DFT results

PBE linear response, mean field run on Fe-Ni compound Fe₇Ni [Im-3m, no. 229], transition: Curie finished: TC^MFA (linear response) = 1282 K
PBE linear response, mean field run on iron cobalt silicide FeCoSi [P-3m1, no. 164], transition: Curie finished: TC^MFA (linear response) = 1181 K
PBE linear response, mean field run on manganese bismuth antimonide Mn₂BiSb [P-3m1, no. 164], transition: Curie finished: TC^MFA (linear response) = 778 K
r²SCAN linear response, mean field run on inverse spinel magnesium ferrite [Imma, no. 74], transition: Curie finished: TC^MFA (linear response) = 1093 K
r²SCAN linear response, mean field run on titanium vanadium fluoride TiVF₆ [R-3, no. 148], transition: Curie finished: TC^MFA (linear response) = 376 K
PBE linear response, mean field run on Mn-Ni-In compound MnNi₄In [F-43m, no. 216], transition: Curie finished: TC^MFA (linear response) = 730 K
r²SCAN+U linear response run on iron sesquioxide [C2/c, no. 15], transition: Curie finished: TC^MFA (linear response) = 1032 K, paramagnetic Curie temperature θp from linear-response theory = -1008 K [measured: Fe2O3 (hematite, R-3c): Curie-Weiss temperature = -2000 K]
r²SCAN linear response, mean field run on Fe3Cl8 [P1], transition: Curie finished: TC^MFA (linear response) = 239 K
PBE linear response, mean field run on Fe-Ni compound Fe₃Ni [Fm-3m, no. 225], transition: Curie finished: TC^MFA (linear response) = 1566 K
r²SCAN linear response, mean field run on manganese iron gallium oxide MnFeGaO₄ [Imma, no. 74], transition: Curie finished: TC^MFA (linear response) = 966 K
r²SCAN linear response, mean field run on Mn3Rh4Bi [R-3m], transition: Curie finished: TC^MFA (linear response) = 688 K
the spins' linear response (PBE+U, then mean field) run on Eu3Cu2P2N [R-3m], transition: Curie finished: TC^MFA (linear response) = 175 K, paramagnetic Curie temperature θp from linear-response theory = 148 K
r²SCAN linear response run on manganic fluoride [R-3, no. 148], transition: Curie finished: TC^MFA (linear response) = 579 K, Dsw (linear response) = 171 meV Å²
PBE linear response, mean field run on VFe2Ru [F-43m], transition: Curie finished: TC^MFA (linear response) = 1400 K
PBE+U linear response, mean field run on Ag3Cr2F12 [P-3], transition: Curie finished: TC^MFA (linear response) = 345 K
PBE linear response, mean field run on low-temperature phase manganese bismuthide [P6₃/mmc, no. 194], transition: Curie finished: TC^MFA (linear response) = 778 K